Computed values

a-GaZnO (Ga:Zn = 5:1), O atom (bonded to 1 Ga and 2 Zn; 3.93 Å from the defect) at an O vacancy holding two H (charge +2; as one H on metal and a hydroxyl; the missing O was bonded to 2 Ga and 2 Zn; nearest metals Ga at 1.8 Å, Zn at 2.2 Å, Ga at 2.3 Å, Zn at 2.5 Å and Ga at 3.2 Å) by DFT (r2SCAN) (remark: such values missed their lab check; a learned potential made the glass) → NQCC C_Q for ¹⁷O 5.73 MHz, EFG tensor asymmetry 0.11
amorphous InGaZnO4 with a low mass density of 4.75 g cm⁻³, O atom (bonded to 2 In, 1 Ga and 1 Zn at 1.88 to 2.45 Å), defect-free, quenched sample 6 by HSE06 on r2SCAN geometries (remark: such values missed their lab check; a learned potential made the glass) → NQCC C_Q for ¹⁷O -4.49 MHz
a-GaZnO (Ga:Zn = 1:5), O atom (bonded to 1 Ga and 3 Zn; 2.90 Å from the defect) at interstitial H (charge -1; as H on metal; nearest metals Zn at 1.7 Å, Zn at 2.0 Å, Zn at 2.2 Å, Zn at 3.0 Å and Ga at 3.2 Å) by HSE06 on r2SCAN geometries (remark: such values missed their lab check; a learned potential made the glass; usually not the lowest form at this charge) → NQCC C_Q for ¹⁷O 2.23 MHz
a-InGaZnO (In:Ga:Zn = 2:1:2), O atom (bonded to 2 In and 1 Ga; 2.79 Å from the defect) at an O vacancy (charge 0; the missing O was bonded to 1 In and 3 Zn; nearest metals Zn at 1.5 Å, Zn at 1.6 Å, In at 2.0 Å, Zn at 3.1 Å and Ga at 3.6 Å) by LAK on r2SCAN geometries (remark: such values missed their lab check; a learned potential made the glass) → NQCC C_Q for ¹⁷O 5.15 MHz